compound & symmetry & case & method & remark & result \\
\hline
near-interfacial As-centered dangling bond (back-bond atoms: 2 Ga) in Al2O3-covered, As-terminated GaAs(001) & - & 0.7 Å into the GaAs from interface 1, the upper As-terminated (001) face of GaAs against Al2O3, total charge 0, reaction: among the atoms of As• + H2O, a step that breaks O-H and forms As-H and Al-O & DFT (r2SCAN) & one path at one site in one model; a more direct path may be much lower; the reactants have a lower arrangement; the products have a lower arrangement; only H's modes are counted; not checked against measurements & vibrational zero-point term in the forward activation barrier for ¹H -0.169 eV; change in forward barrier height due to zero-point energy, deuterated -0.120 eV; ZPE(transition state) − ZPE(final state) for hydrogen -0.081 eV; change in reverse barrier height due to zero-point energy, D case -0.058 eV; zero-point energy correction to the reaction energy, with hydrogen -0.088 eV; ΔE_ZPE (reaction, D) -0.062 eV \\
OH-covered monoclinic HfO2(-111) (2.3 terminal OH nm⁻², 2.3 bridging OH nm⁻²) & - & band of the antisymmetric Hf-O stretch of O bonded to C and two Hf (mixed with the skeletal bend at Hf bonded to seven O; one mode per cell) at the reacting site after the step O-H* + Hf(OMe)4 → O-Hf(OMe)3* + MeOH, 1.3 nm² supercell & r2SCAN+rVV10 & the product may have lower forms & bond length averaged over the stretching bonds 2.064 Å; Cartesian harmonic force constant k coupling the two atoms along their bond 11.3 eV/Å² \\
the reaction Rh(cod)Cp(g) + 29 N2O(g) → Rh(s) + 13 CO2(g) + 11/2 H2(g) + 29 N2(g) + 3 H2O(g) & - & cod: 1,5-cyclooctadiene & RPBE//rev-vdW-DF2 & this method missed its lab check, putting depositions too far uphill & electronic energy of reaction -69.50 eV; ΔG_rxn (200 °C, each gas at 1 bar) -86.02 eV; ΔG_rxn (300 °C, each gas at 1 bar) -88.99 eV; ΔG_rxn (400 °C, each gas at 1 bar) -92.02 eV \\
Si (silicon) & - & Sc_i defect, spin-3/2 center with charge 0 and near-Td symmetry & PBEsol on HSE06 geometries & the ground state is unsure; sensitive to the k-mesh & combined contribution of all scandium atoms to the net spin magnetisation 0.47 electrons; combined contribution of all silicon atoms to the net spin magnetisation 2.53 electrons \\
bare Ru(0001) & - & (cyclopentadienyl)tris(dimethylamido)hafnium adsorbed on a full inhibitor layer of ethanol (bound by EtOH → C2H5O* + ½ H2; 5.7 per nm²), 1.57 nm² cell, gas at 10 Pa & transition-state theory on rev-vdW-DF2//r2SCAN+rVV10 & not checked against measurements; with estimated vibrations & log10 of the fractional coverage of physisorbed or chemisorbed intact molecules in equilibrium with the gas at 250 °C, not counting reactions -10.8 \\
Lu-doped m-HfO2 (P21/c), 6.25 cat% Lu, with 1.56% compensating O vacancies & - & zero stress, one Hf30Lu2O63 special quasirandom structure (SQS) & HSE06 on r2SCAN+rVV10 geometries & not checked against measurements & highest occupied level relative to that of the polar Pca2_1 phase, aligned at the anions 0.02 eV; conduction band minimum relative to that of the polar Pca21 phase (aligned at the anions) 0.22 eV \\
InGaZnO4 in a low-density amorphous state at 5.24 g/cm³ & - & O atom (bonded to 2 In and 1 Ga; 2.82 Å from the defect) at an O vacancy (charge 0; the missing O was bonded to 2 Ga and 2 Zn; nearest metals Ga at 1.5 Å, Ga at 1.6 Å, Zn at 2.5 Å, Zn at 3.3 Å and Zn at 3.6 Å) & DFT (r2SCAN) & not checked against measurements; a learned potential made the glass; with the core hole its sign may differ & initial-state ΔBE(O 1s) vs. the O mean in the defect-free film -0.30 eV; initial-state O 1s core-level binding energy shift relative to the same atom in the defect-free structure -0.26 eV \\
Sm-doped m-HfO2 (P21/c), 18.8 cat% Sm, with 4.69% compensating O vacancies & - & zero stress, one Hf26Sm6O61 special quasirandom structure (SQS) & DFT (r2SCAN) & not checked against measurements & ⟨ε∞⟩ 4.42 \\
Si dangling bond (backed by two Si and one O) near the interface of SiO2 on Si(001) (model 3) & - & 0.8 Å from interface 2 on the Si side & HISS & one site in one model; one charge is only metastable; the same calculation in HSE06 failed its lab check & thermodynamic charge-state transition energy (0/-1) from the top of the silicon valence band 1.72 eV \\
initially bare MgO(100), after replacing 2.8 O per nm² by 2 Cl each & - & 1.41 nm² cell & r2SCAN+rVV10 & a rebuilt layer, which a real surface needn't reach & no. of broken back bonds (whole cell) 2 \\
a-SiO2 slab with 4.1 surface OH per nm² & - & reaction O-[C3H9Si]* + Ru(acac)2(CO)2 → O-Ru(acac)(CO)2* + [C3H9Si]acac (Ru(acac)2(CO)2 = bis(acetylacetonato)dicarbonylruthenium) at a full inhibitor layer of (dimethylamino)trimethylsilane (bound by SiMe3(NMe2) + H* → SiC3H9* + C2H7N; 2.8 per nm²), less one molecule per cell,, 1.45 nm² periodic slab, gas held at 10 Pa & transition-state theory on r2SCAN+rVV10 & not checked against measurements; a higher saddle may lie on the way; crowded by its periodic images; one patch of a glass that a learned potential made; the slab has a lower form; with estimated vibrations & log10 of the prefactor of the reaction from the adsorbed state in s⁻¹ at 250 °C 11.0; log10 of the rate constant from the adsorbed state in s⁻¹ at 250 °C -18.2 \\
Bi_1 on monolayer MoS2 & - & unreacted adsorbed state & r2SCAN+rVV10 & this method missed its lab check & adatom binding energy Eb, free-atom reference (positive = bound) 0.32 eV \\
Al3Sc & Pm-3m & Ga on Al's site, rich limits set by the pure elements or spontaneous vacancies, ignoring other compounds & PBEsol on r2SCAN geometries & not checked against measurements & dissolution energy of Ga from bulk Ga (Al-rich) -0.12 eV; dissolution energy of Ga from bulk Ga (Sc-rich) -0.75 eV \\
clean Mo(110) & - & C atom (bonded to H and 2 C, and to Mo of the surface; C-C 1.43 to 1.45 Å, C-surface Mo 2.55 Å; one of 3 alike) of intact adsorbed benzene, adsorbed at an areal density of 0.89/nm² & r2SCAN ΔSCF on r2SCAN+rVV10 geometries & not checked against measurements & core-level C 1s binding-energy shift (relative to C bonded to H and 2 C in gaseous C6H6, after adding the adsorbate-free surface's work function) -1.14 eV; initial-state part of the C 1s shift (relative to C bonded to H and 2 C in gaseous C6H6, after adding the adsorbate-free surface's work function) 1.85 eV; final-state (screening) part of the C 1s shift (relative to C bonded to H and 2 C in gaseous C6H6, after adding the adsorbate-free surface's work function) -2.99 eV \\
the aqueous cleavage of the B-O bond of [B(OH)F2-OSiH3]⁻ (a cluster model of borosilicate glass) by water & - & 3 further explicit waters, in pure water, dissociative path & r2SCAN-D4/SMD//B3LYP-D4 & this method missed its lab check; no saddle was found, so a constrained structure stands in for it & Gibbs energy of the first transition state relative to the separated reactants (B-O breaks, 25 °C) 90.6 kJ/mol \\
clean W(110) & - & tricarbonyl(trimethylenemethane)ruthenium adsorbed, 1.13 nm² surface unit cell & optB88-vdW//r2SCAN+rVV10 & not checked against measurements; the adsorbed molecule has a nearly broken bond & molecular adsorption energy (negative if bound) -4.94 eV \\